Task: estimate the DD-PBE0 on HSE06 geometries result for the N-Ta pair (N_O–Ta_Hf) in m-hafnia (charge +1, spin 1/2, on the O site with 3 Hf at a mean 2.08 Å, about C1 symmetry, nucleus: Ta with 6 O at 1.94 to 2.17 Å and 1 N at 2.02 Å, part of the defect, 2.02 Å from the atom with the most spin) (remark: this charge is never the stable one).
Answer: spin density integrated over the atom's Voronoi cell -0.013 electrons